Computed values

With OFR2, we obtain for Zr₃MoCo₂Cu₂ (P4mm) (remark: doubtful: it includes the strain energy of another functional's geometry) an enthalpy of formation of -0.01 eV per atom.
With r2SCAN+D3(BJ), we obtain for Sb4TeSe3Cl4 (P3m1) an average electron effective mass of 0.27 m₀.
Calculations on Al₈Pb (I4/mmm) with r²SCAN yield a density of electronic states g(E) within roughly 0.2 eV on either side of the Fermi level of 0.389 states/eV per atom.
Calculations on IrNiAg3Ru2 (Cm) with r²SCAN yield a volume of 15.0 Å³ per atom.